Computed values

According to r²SCAN, La2Ir5B4 [#69] has a resistivity × MFP, worst axis of 51.3 ×10⁻¹⁶ Ω m².
At the r²SCAN level, YAgAuSi2 [#119] shows a resistivity × MFP, worst axis of 20.8 ×10⁻¹⁶ Ω m².
At the r²SCAN level, Sr3Ag2Ga9 [#71] shows a resistivity × MFP, worst axis of 43.5 ×10⁻¹⁶ Ω m².
At the r2SCAN+rVV10 level, Cu2As2Se5 [#12] shows a resistivity × MFP, worst axis of 123 ×10⁻¹⁶ Ω m².
At the r²SCAN level, MgIr5Ga4 [#123] shows a resistivity × MFP, worst axis of 25.0 ×10⁻¹⁶ Ω m².
According to r²SCAN, Mg5In2Sn2 [#12] has a resistivity × MFP, worst axis of 19.5 ×10⁻¹⁶ Ω m².
According to r²SCAN, Sr2Rh12Si7 [#174] has a resistivity × MFP, worst axis of 42.3 ×10⁻¹⁶ Ω m².
At the r²SCAN level, La2WN3 [#71] shows a resistivity × MFP, worst axis of 39.1 ×10⁻¹⁶ Ω m².